Simulation summary

amorphous indium zinc oxide (2:1 In:Zn) with one O replaced by F, n-type limit (E$_{F}$ at the CBM), chemical potentials set by ½F$_{2}$ and ½O$_{2}$, original first shell of the O site: Zn at 2.09 Å, In at 2.15, 2.17 and 2.21 Å
functional: DFT-r2SCAN
remark: a learned potential made the glass; not checked against measurements; one site in one model
formation energy in charge state +1: -1.55 eV

self-trapped holes (a peroxide at charge +2) in amorphous InGaZnO4 (cooled at 3 K/ps), on atoms within a few Å of an O site at the top of the valence band, originally bonded to Zn at 1.89 Å, Zn at 1.94 Å, Zn at 1.99 Å, Zn at 2.10 Å, Fermi level at the conduction band minimum, against the perfect film
functional: DD-PBE0
remark: a learned potential made the glass; not checked against measurements, and a related check on crystals missed; a single hole may be bound too weakly; one site in one model; a lower form of another sort isn't counted
formation energy in charge state +1: 2.63 eV